Simulation summary

Within HSE06+D3(BJ), SbP5 (Cm, #8) (remark: doubtful: it includes the strain energy of another functional's geometry) is found to have a formation energy of 0.11 eV/atom. GaMnSi (I4/mmm, #139) was studied in DFT (LDA), where its formation energy equals -0.27 eV/atom. Within DFT (PBEsol), SnAg2Se3 (Imm2, #44) is found to have a formation energy of -0.19 eV/atom. Within hybrid DFT (HSE06), GaAlIn2S4 (P1, #1) is found to have a formation energy of -0.77 eV/atom. Within DFT (LDA), VTaO5 (P-1, #2) (remark: doubtful: it includes the strain energy of another functional's geometry) is found to have a formation energy of -2.89 eV/atom. Within PET-OMAD-S (machine-learned potential), PbGe4S2Se3 (R3m) is found to have a formation energy of -0.30 eV/atom. BaTiS3 (Cmmm) was studied in hybrid DFT (HSE06), where its formation energy equals -1.78 eV/atom. Ag2ScYGe2 (P3m1, #156) was studied in DFT (PBEsol), where its formation energy equals -0.63 eV/atom.